First-principles data

Within r2SCAN+rVV10, the reaction SiMe3(NHSiMe3) → C6H18NSi2* + H* (by C-H scission, with the H going to the surface's N; SiMe3(NHSiMe3) = hexamethyldisilazane) on clean TiN(100) (1.16 nm² supercell) is found to have a bond distance of the new H-N bond in the final state of 1.03 angstrom.
Within r2SCAN+rVV10, the reaction N-H* + Mo(NtBu)2(NMe2)2 → N-Mo(NtBu)(NHtBu)(NMe2)2* (Mo(NtBu)2(NMe2)2 = bis(tert-butylimido)bis(dimethylamido)molybdenum) on amorphous Si3N4 with surface densities of 4.3 NH2 and 4.3 NH per nm² (2.33 nm² supercell) (remark: its edge-sharing tetrahedra may be unusually reactive; one patch of a glass that a learned potential made; the slab has a lower form) is found to have a bond distance of the new H-N bond in the final state of 1.01 angstrom and a bond distance of the new Mo-N bond in the final state of 2.06 angstrom.